Pd$_{12}$MgY$_3$ (No. 123) by r²SCAN -> interband imaginary permittivity ε″ at 3 eV 19, interband imaginary permittivity ε″ at 5 eV 8.5